[DFT (PBE)] BeZnS₂ (#156), +3% isotropic strain within the (0001) plane: energy relative to the unstrained cell = 14.57 meV/atom, mean in-plane stress, positive in tension = 4.512 GPa
[optB88-vdW] nickeline (nickel monoarsenide), -1.5% strain applied along the [0001] axis: density of states within about 0.2 eV of the Fermi level = 0.629 states/eV per atom, mean Fermi velocity = 5.372 10⁵ m/s, energy relative to the unstrained cell = 1.776 meV/atom, uniaxial stress, positive in tension = -2.361 GPa